| Formula | Symmetry | Method | Result |
|---|---|---|---|
| SrYbI₄ | P2/m, No. 10 | r²SCAN+rVV10 | nearest neighbours (Yb–I) 3.12 Å; nearest neighbours (Sr–I) 3.25 Å |
| KNiIO₆ | P312, No. 149 | r2SCAN meta-GGA | nearest neighbours (Ni–O) 1.87 Å; nearest neighbours (I–O) 1.89 Å; nearest neighbours (K–O) 2.72 Å |
| Ca₂RhIrO₆ | C2/m, No. 12 | r2SCAN meta-GGA | nearest neighbours (Ir–O) 1.95 Å; nearest neighbours (Rh–O) 2.00 Å; nearest neighbours (Ca–O) 2.31 Å |
| CsGa2H3P2O10 | P21/c | r2SCAN meta-GGA | nearest neighbours (H–O) 0.97 Å; nearest neighbours (P–O) 1.53 Å; nearest neighbours (Ga–O) 1.95 Å; nearest neighbours (Cs–O) 3.10 Å |
| Li₇MnN₄ | P4₂/nmc, No. 137 | r2SCAN meta-GGA | nearest neighbours (Mn–N) 1.80 Å; nearest neighbours (Li–N) 2.03 Å |
| InSeCl | P2₁/c, No. 14 | r²SCAN+rVV10 | nearest neighbours (In–Se) 2.61 Å; nearest neighbours (In–Cl) 2.66 Å |
| NbPd₂Al₃ | P4/mmm, No. 123 | r2SCAN meta-GGA | nearest neighbours (Pd–Al) 2.62 Å; nearest neighbours (Nb–Al) 2.87 Å |
| PbPu(HF₂)₂F₄ | C2/m, No. 12 | r2SCAN meta-GGA | nearest neighbours (H–F) 1.10 Å; nearest neighbours (Pu–F) 2.14 Å; nearest neighbours (Pb–F) 2.48 Å |
| Ta₃W(PO₄)₆ | R3, No. 146 | r²SCAN+U | nearest neighbours (P–O) 1.49 Å; nearest neighbours (Ta–O) 1.94 Å; nearest neighbours (W–O) 2.10 Å |
| C₇H₇BrO₂ | P2₁, No. 4 | r²SCAN+rVV10 | nearest neighbours (C–H) 1.08 Å; nearest neighbours (C–O) 1.20 Å; nearest neighbours (C–Br) 1.98 Å |
| MgTi₂Ga₂ | P4/mbm, No. 127 | r2SCAN meta-GGA | nearest neighbours (Ga–Ga) 2.45 Å; nearest neighbours (Ti–Ga) 2.63 Å; nearest neighbours (Mg–Ga) 2.75 Å |
| NbVNiIr | Pmmm, No. 47 | r2SCAN meta-GGA | nearest neighbours (Nb–Ni) 2.68 Å; nearest neighbours (V–Ir) 2.68 Å |
| filled skutterudite BaCo₄Sb₁₂ | - | r2SCAN meta-GGA | nearest neighbours (Co–Sb) 2.58 Å; nearest neighbours (Ba–Sb) 3.47 Å |
| NbMoFe4 | F-43m | r2SCAN meta-GGA | nearest neighbours (Fe–Fe) 2.41 Å; nearest neighbours (Mo–Fe) 2.83 Å; nearest neighbours (Nb–Fe) 2.84 Å |
| HfZrPd | P4/mmm, No. 123 | r2SCAN meta-GGA | nearest neighbours (Hf–Pd) 2.87 Å; nearest neighbours (Zr–Pd) 2.90 Å |
| TlCuUSe₄ | P2₁/m, No. 11 | r²SCAN+rVV10 | nearest neighbours (Cu–Se) 2.35 Å; nearest neighbours (U–Se) 2.73 Å; nearest neighbours (Tl–Se) 3.16 Å |
| NaCeAgSe3 | P21/m | r²SCAN+rVV10 | nearest neighbours (Ag–Se) 2.61 Å; nearest neighbours (Ce–Se) 2.84 Å; nearest neighbours (Na–Se) 3.10 Å |
| RbSb(SO₄)F₂ | Pna2₁, No. 33 | r2SCAN meta-GGA | nearest neighbours (S–O) 1.45 Å; nearest neighbours (Sb–F) 1.94 Å; nearest neighbours (Rb–F) 2.88 Å |
| C17H15BF2N2O2 | P-1 | r²SCAN+rVV10 | nearest neighbours (C–H) 1.08 Å; nearest neighbours (C–N) 1.31 Å; nearest neighbours (C–O) 1.32 Å; nearest neighbours (C–C) 1.36 Å; nearest neighbours (B–F) 1.38 Å |
| AcCoNbO₆ | C2, No. 5 | r²SCAN+U | nearest neighbours (Co–O) 1.86 Å; nearest neighbours (Nb–O) 1.97 Å; nearest neighbours (Ac–O) 2.53 Å |
| Cs4Na2BiP | P-6m2 | r²SCAN+rVV10 | nearest neighbours (Na–Bi) 3.24 Å; nearest neighbours (Na–P) 3.24 Å; nearest neighbours (Cs–Na) 3.74 Å; nearest neighbours (Cs–Cs) 3.75 Å |
| C₂₀H₁₄F₄O₄ | P1̄, No. 2 | r²SCAN+rVV10 | nearest neighbours (C–H) 1.08 Å; nearest neighbours (C–O) 1.22 Å; nearest neighbours (C–C) 1.35 Å; nearest neighbours (C–F) 1.35 Å |
| Hf3TiSe8 | R-3m | r²SCAN+rVV10 | nearest neighbours (Ti–Se) 2.59 Å; nearest neighbours (Hf–Se) 2.66 Å |
| ZrRuPtZn | F4̄3m, No. 216 | r2SCAN meta-GGA | nearest neighbours (Ru–Zn) 2.73 Å; nearest neighbours (Zr–Pt) 2.73 Å; nearest neighbours (Zr–Ru) 2.73 Å |
| Ca₆CuZn₅ | Cmmm, No. 65 | r2SCAN meta-GGA | nearest neighbours (Ca–Cu) 3.11 Å; nearest neighbours (Ca–Zn) 3.11 Å |
| Yb₂PI | R3̄m, No. 166 | r²SCAN+rVV10 | nearest neighbours (Yb–P) 2.79 Å; nearest neighbours (Yb–I) 3.24 Å |
| YAu₂Al₂ | I4/mmm, No. 139 | r2SCAN meta-GGA | nearest neighbours (Au–Al) 2.56 Å; nearest neighbours (Y–Au) 3.23 Å |
| Y₆MgFe₂ | Immm, No. 71 | r2SCAN meta-GGA | nearest neighbours (Fe–Fe) 2.23 Å; nearest neighbours (Y–Fe) 2.87 Å; nearest neighbours (Y–Mg) 3.13 Å |
| YIrF₆ | R3̄, No. 148 | r2SCAN meta-GGA | nearest neighbours (Ir–F) 2.01 Å; nearest neighbours (Y–F) 2.18 Å |
| Ca₃Pd₄Si₄ | Immm, No. 71 | r2SCAN meta-GGA | nearest neighbours (Si–Si) 2.31 Å; nearest neighbours (Pd–Si) 2.38 Å; nearest neighbours (Ca–Si) 3.15 Å; nearest neighbours (Ca–Pd) 3.17 Å |
| NaPu₂Cl₈ | C2/m, No. 12 | r²SCAN+rVV10 | nearest neighbours (Pu–Cl) 2.56 Å; nearest neighbours (Na–Cl) 2.64 Å |
| Pd2SbTe2 | C2/m | r2SCAN meta-GGA | nearest neighbours (Pd–Sb) 2.69 Å; nearest neighbours (Pd–Te) 2.70 Å |